Simulation summary

According to rev-vdW-DF2//r2SCAN+rVV10, the etch step HF(g) → F (on 1 Si) + H (on 1 N), with the surface's N-Si parted (HF splitting its H-F bond, starting over Si and N) on β-Si₃N₄(10-10) surface without terminating groups (1.32 nm² supercell) (remark: not checked against measurements; other bonds change too) has an energy of the same dissociation relative to the separated reactants, product in its lowest-energy structure found even if bonded otherwise than in the equation of -4.45 eV. According to rev-vdW-DF2 on r2SCAN+rVV10 geometries, the reaction Si-O + H2S → Si-SH + H-O of one molecule with one Si-O bond in organosilicate glass (SiCOH) with CH2 as a quarter of its bridges (modelled as Si32C16O48H32) (at one 1.62 Å bond picked as typical, with the attacked Si bonded to 3 O and 1 C, and the leaving O to 2 Si at an angle of 133° to the bond) (remark: barely checked against measurements; the glass is a bond-switching model; probably about 0.2 eV too low, to judge by coupled cluster on molecules; the attacked bond doesn't fully break) has an energy of the activated complex relative to the free gas and the bare glass of 2.12 eV and a barrier to reaction from the molecule's energetically most favourable state beside the bond of 2.70 eV. According to r2SCAN ΔSCF on HSE06 geometries, a Si atom (bonded to 3 O at 1.58 to 1.60 Å and 1 F at 1.68 Å; bonded to the added F; 2.0 Å into the amorphous SiO2 from the interface at the Ga face (0001) of GaN) at an O vacancy with added F (charge 0; spin moment 1 μB; 1.0 Å into the amorphous SiO2 from the interface at the Ga face (0001) of GaN) in a stack of SiO₂/GaN (polar faces) (remark: atoms' shifts narrowly missed their lab check; one small model of the interface; the mean of any spin-split line; the frozen core made Si's shifts 12% too large in test molecules) has a Si 2p core-level shift relative to the same atom in the defect-free structure of 0.92 eV. According to TASK, orthorhombic Lu₂Ni₂Al (Immm) (remark: not checked against measurements) has a Sharvin conductance per unit area through the (001) plane of 0.519 ×10¹⁵ S/m², a Sharvin conductance per unit area through the (100) plane of 0.658 ×10¹⁵ S/m², a Sharvin conductance per unit area through the (010) plane of 0.341 ×10¹⁵ S/m², a Sharvin conductance per unit area through the (110) plane of 0.581 ×10¹⁵ S/m², a Sharvin conductance per unit area through the (101) plane of 0.673 ×10¹⁵ S/m² and a Sharvin conductance per unit area through the (011) plane of 0.407 ×10¹⁵ S/m². At the r2SCAN ΔSCF on r2SCAN+rVV10 geometries level, a Hf atom (bonded to 4 Cl, and to O and N of the surface) of intact adsorbed HfCl4 on monoclinic HfO₂(001) after amination, with bridge-bonded NH₂ at 3.8 nm⁻² and bridge-bonded OH at 3.8 nm⁻² (surface coverage 0.95 nm⁻²) (remark: not checked against measurements; the surface is metastable, as it has a lower form; less sure for a transition metal in a compound) shows a Hf 4f7/2 chemical shift referenced to the hafnium atom bonded to 4 Cl in the free HfCl₄ molecule of -2.67 eV, an initial-state Hf 4f7/2 chemical shift referenced to Hf bonded to 4 Cl atoms in the free HfCl₄ molecule of -1.43 eV and a core-hole screening part of the Hf 4f7/2 CLS relative to Hf coordinated to 4 Cl in an isolated HfCl₄ molecule of -1.24 eV. According to PBEsol, Al₂SSe₂ quintuple layer of α-In₂Se₃ type (Se-Al-S-Al-Se from the top) (in a form with sixfold metals and the middle anion off-centre, on its own relaxed lattice) (remark: not checked against measurements) has an energy difference ΔE with respect to the polar phase of 75.39 meV per 5-atom cell. According to harmonic transition-state theory on rev-vdW-DF2, Al(N(CH₃)₂)Cl₂* → AlCl₂* + N(CH₃)₂* on the Al-terminated Ni₂Al₃(10-11) surface (remark: this method missed its lab check on barriers) has a decadic logarithm of the forward rate coefficient in s⁻¹ at 200 °C of 3.4, a decadic logarithm of the forward rate coefficient in s⁻¹ at 300 °C of 5.2, a decadic logarithm of the forward rate coefficient in s⁻¹ at 400 °C of 6.5, a log10 of the site-normalized backward rate constant in s⁻¹ at unit coverages, 300 °C of 7.6 and a log10 of the probability of reaction per surface impingement from the gas at 300 °C of 0.0. At the r2SCAN+rVV10 level, a free-standing (0001) film of 6 cation layers cut from hexagonal (P-3m1) La2O3 (indexed on a 3.9 × 3.9 × 6.1 Å cell, 2×2 cell, bare) (remark: not checked against measurements) shows an interlayer separation Δz between cation planes 1 and 2 (plane 1 at the surface, two-face average) of 2.987 Å, an interlayer separation Δz between cation planes 2 and 3 (plane 1 at the surface, two-face average) of 3.099 Å and an interlayer separation Δz between cation planes 3 and 4 (plane 1 at the surface, two-face average) of 2.984 Å. According to HISS, an N vacancy near the interface of pseudomorphic Al0.25Ga0.75N on GaN(0001) (6.0 Å into the Al0.25Ga0.75N from interface 1, the Ga face, (0001), of GaN against Al0.25Ga0.75N, total charge +1, reaction: the N vacancy + H2 → 2 H on its cations) (remark: one path at one site in one model; the H2 is bound to the site; not checked against measurements) has an energy barrier from the initial state to the transition state of 0.20 eV, a reverse reaction barrier of 2.08 eV and an energy change of the reaction (products minus reactants) of -1.88 eV. At the r2SCAN level, an O atom (bonded to 2 Ga and 1 Zn; 3.21 Å from the defect) at an O vacancy holding one H (charge -1; as H on metal; the missing O was bonded to 1 In, 1 Ga and 1 Zn; nearest metals Ga at 1.5 Å, Zn at 1.9 Å, In at 2.0 Å, Zn at 3.4 Å and Zn at 3.7 Å) in amorphous In-Ga-Zn-O (In:Ga:Zn = 2:1:2) (remark: such values missed their lab check; a learned potential made the glass; it may ionize in a larger cell; metals trap two of the electrons, and in HSE06 such forms are almost never as stable as charge +1; the sign means little, as η is near 1) shows a NQCC C_Q for ¹⁷O of -4.23 MHz and a quadrupolar asymmetry parameter ηQ of 0.93. At the HSE06 ΔSCF on r2SCAN+rVV10 geometries level, a C atom (in a molecule with no bond to the surface; bonded to 2 H, O and C; one of 3 alike) of intact adsorbed B(OEt)3 on α-cristobalite SiO₂(101) surface with 4.9 single silanol groups per nm² (surface coverage 0.61 nm⁻²) (remark: its lab check passed, but had no case like this) shows a C 1s core ionization energy (relative to the vacuum level of the surface with no adsorbate, calibrated using one experimental peak) of 292.51 eV. According to HSE06 on r2SCAN geometries, a Ga atom (bonded to 4 O; to 5 O without the defect; 3.62 Å from the defect) at interstitial H (charge -1; as H on metal; nearest metals Ga at 1.6 Å, Ga at 1.8 Å, Ga at 3.3 Å, Ga at 3.3 Å and Ga at 3.4 Å) in Ga₂O₃ (amorphous) (remark: such values missed their lab check; a learned potential made the glass; usually not the lowest form at this charge) has a C_Q(⁷¹Ga) of -25.2 MHz. At the r2SCAN level, an O atom (bonded to 2 In and 2 Zn at 2.03 to 2.19 Å) in non-crystalline In-Zn oxide of metal composition In:Zn = 1:2 (defect-free, melt-quenched sample 4) (remark: such values missed their lab check; a learned potential made the glass) shows a NQCC C_Q for ¹⁷O of -2.48 MHz and a quadrupolar asymmetry parameter ηQ of 0.45. At the r2SCAN level, a Ga atom (bonded to 4 O; 3.15 Å from the defect) at interstitial H (charge -1; as H on metal; nearest metals Ga at 1.5 Å, Zn at 2.1 Å, Ga at 2.7 Å, Zn at 2.9 Å and Ga at 3.1 Å) in amorphous Ga-Zn oxide (Ga:Zn = 1:1) (remark: such values missed their lab check; a learned potential made the glass; usually not the lowest form at this charge) shows a C_Q(⁷¹Ga) of -10.9 MHz and a quadrupolar asymmetry parameter ηQ of 0.49. At the RPBE on rescaled r2SCAN geometries (VASP) level, tantalum on a scandium site at an antiphase domain boundary lying on (111) in cubic scandium trialuminide (Pm-3m) (displacement vector 1/2[1-10], relative to its bulk site) (remark: not checked against measurements; the reference site may not be converged) shows a site energy ΔE with a coordination shell of 11 Al and 1 Sc, 1.2 Å from the central plane of the planar defect of -0.443 eV and a site energy ΔE for 12-fold Al coordination, 3.5 Å from the central plane of the planar defect of -0.083 eV. According to r2SCAN, interstitial Ca at the 90° Shockley partial in Si (Fd-3m) (Burgers vector 1/6⟨112⟩, line along ⟨110⟩, glide plane (111), core structure: glide set, with the single-period reconstruction, one defect per 15.4 Å of line) has a shortest bond length of Ca at the dislocation core in the +2 charge state of 2.76 Å, a Löwdin atomic charge of Ca at the dislocation core (defect charge state +2) of 1.76 e, a distance from the dislocation core center to the most stable site, q = +2 of 3.3 Å and an excess Voronoi volume of its most stable site in the clean dislocation core, for charge state +2 of 1.2 %. According to r2SCAN ΔSCF on r2SCAN+rVV10 geometries, an N atom (in C11H24N3Zr; bonded to 2 C and Zr, and to Ga of the surface) of reacted ZrCp(NMe2)3 (turned into C11H24N3Zr (with H from the slab, on Ga and O)) on InGaZnO₄ (amorphous, 6.9 surface OH per nm²) (surface coverage 0.86 nm⁻²) (remark: not checked against measurements; one small patch, and a learned potential made the glass; the surface is metastable, as it has a lower form; other products may be lower) has a N 1s CLS relative to gas-phase ZrCp(NMe2)3 reference (N bonded to 2 C and Zr, mean over 3 atoms) of 0.89 eV, an initial-state part of the N 1s shift (relative to N bonded to 2 C and Zr in gaseous ZrCp(NMe2)3, a mean over 3 such atoms) of 1.73 eV and a final-state (screening) part of the N 1s shift (relative to N bonded to 2 C and Zr in gaseous ZrCp(NMe2)3, a mean over 3 such atoms) of -0.84 eV. At the r2SCAN on HSE06 geometries level, a pair made of phosphorus incorporated on the silicon sublattice and nitrogen incorporated on the oxygen sublattice in zircon-type hafnium orthosilicate (charge -1, spin 1/2, about C1 symmetry, nucleus: O with 1 Si at 1.61 Å and 2 Hf at 2.18 to 2.19 Å, 2.19 Å from the atom with the most spin, the higher in isotropic coupling's size of 2 such) (remark: this charge is never the stable one; the sign means little, as η is near 1) shows an electric quadrupole interaction constant eQV_zz/h of O-17 of -2.54 MHz. According to LDA, Mg-Zr co-doped h-BN-like AlN (8.33% Mg, 8.33% Zr of cation sites), constrained to be planar (εxx = εyy = 0% referred to the wurtzite phase's (0001) plane, one SQS realization, Al₄₀Mg₄Zr₄N₄₈) (remark: not checked against measurements) has a cell parameter a of 3.158 Å and a lattice parameter c of 4.430 Å. According to r2SCAN+rVV10, a single Nb atom adsorbed on clean AlN(10-10) (remark: this method missed its lab check on barriers; assumes that the spin changes freely along the path; functionals disagree on its spin) has an activation energy for adatom hopping along the easiest direction of 0.717 eV and a second-lowest directional hopping barrier for surface diffusion of 2.196 eV. According to r2SCAN, a pair made of zirconium incorporated on the aluminum sublattice and lanthanum incorporated on the aluminum sublattice in sapphire (aluminium oxide) (lowest-energy configuration for each charge state) (remark: not checked against measurements) has a trace of the relaxation volume tensor for q = +1, EF at the VBM of 29.3 Å^3, a trace of the relaxation volume tensor for q = +1, EF at the CBM of 37.3 Å^3, a dE_f/dε_∥ ((001) biaxial strain, tension positive, charge state +1, EF = E_VBM) of -838 meV/% and a linear coefficient of E_f(ε) for uniaxial stress in the [100] direction, ε > 0 in tension, charge state +1, εF at the VBM of -296 meV/%. According to PW6B95-D3(BJ)//ωB97X-D3(BJ), the gas-phase abstraction Pt(MeCp)(CH3)3 + Br → Pt(cyclo[C(CH2)CHCHCHCH])(CH3)3 + HBr (remark: the same calculation in ωB97M-V missed its lab check on transition metals' reaction enthalpies) has a 298 K reaction enthalpy of 15.5 kJ/mol. At the harmonic transition-state theory on RPBE//rev-vdW-DF2 level, the reaction PtCl2(CO)2* → PtCl2(CO)* + CO* on Si-terminated PtSi(011) (axes b < a < c) precovered with 15.8 Si per nm² (1.58 nm² cell) (remark: the surface itself rearranges; an adsorbed state may be short-lived; the search may have missed a lower arrangement of the layer; only an estimate, as no saddle converged; may be too fast, as any rise to the separated fragments isn't counted) shows a decadic logarithm of the forward rate coefficient in s⁻¹ at 200 °C of 10.7, a decadic logarithm of the forward rate coefficient in s⁻¹ at 300 °C of 11.4 and a decadic logarithm of the forward rate coefficient in s⁻¹ at 400 °C of 11.8. According to PBEsol, perovskite SrTiO3 with 2 Bi for Sr and 2 Sc for Ti in 8 formula units (one quasi-random cell, stress-free, space group Cc, pseudocubic axes a ≤ b ≤ c, single domain at 0 K and fixed strain) (remark: the same calculation in r2SCAN+rVV10 missed its lab check; the cell is polar, so this may be a frozen ferroelectric's response; omits the quantum motion that keeps real SrTiO3 non-polar) has a lowest principal static dielectric constant of 34.1, a second-largest principal static dielectric constant of 52.1 and a static dielectric constant εs (largest principal component) of 83.5.